Computed values

- Si(111), with one H on each top Si atom, etch step (*Si)3SiH + HF(g) + NH3(g) → (*Si)3SiF + H2(g) + NH3(g) (HF replacing H, with NH3 as the proton's relay), 1.15 nm² cell: r2SCAN+rVV10 (remark: this method missed its lab check on barriers) activation energy from the adsorbed state 0.67 eV, transition state energy with respect to the separated reactants -0.19 eV, reverse barrier from the adsorbed products 1.02 eV
- amorphous SiO2 slab with an areal density of 4.1 OH per nm², etch step (*O)3Si(OH) + HF(g) + HF(g) → (*O)2SiF(OH) + *OH + HF(g) (HF breaking the Si-O back bond, with a second HF as the proton's relay), initial d(Si–O) = 1.60, 1.63, 1.64, 1.64 Å at one Si site, 1.45 nm² supercell: HSE06-D3(BJ)//r2SCAN+rVV10 (remark: r2SCAN+rVV10 missed its lab check on barriers; one patch of a glass that a learned potential made; one site of one small amorphous model; the surface is metastable, as it has a lower form) activation energy from the adsorbed state 1.07 eV, transition state energy with respect to the separated reactants 0.16 eV, reverse barrier from the adsorbed products 1.34 eV
- bare silicon (001) wafer surface, 2×1 reconstructed, reaction H2O(g) → OH* + H* (dissociative adsorption) at neighbouring atoms of two dimers in one row (bare Ge and bare Ge), surface cell area 2.36 nm²: rev-vdW-DF2//r2SCAN+rVV10 (remark: r2SCAN+rVV10 missed its lab check on barriers; a state with two lone dangling bonds may have a lower, spin-polarized form; the adsorbed state is at another site) activation energy from the adsorbed state 1.02 eV
- a-Si3N4 with an areal density of 4.3 per nm² for NH2 and 4.3 per nm² for NH, reaction N-H* + B2H6 → N-B2H5* + H2, 1.16 nm² surface unit cell: r2SCAN+rVV10 (remark: this method missed its lab check on barriers; a higher saddle may lie on the way; its edge-sharing tetrahedra may be unusually reactive; one patch of a glass that a learned potential made; other bonds change too; the saddle may be that of another motion; the slab has a lower form) activation barrier from the adsorbed state 1.98 eV, E_TS relative to the separated reactants 1.59 eV